Computed values

B1 CaO with 2 substitutional Zn on the Ca sublattice per 16-formula-unit supercell (one quasi-random realization, no residual stress) was studied in r2SCAN+rVV10 (remark: not checked against measurements), where its E − [0.875 E(rs-CaO) + 0.125 E(wz-ZnO)] equals 80.7 meV per formula unit.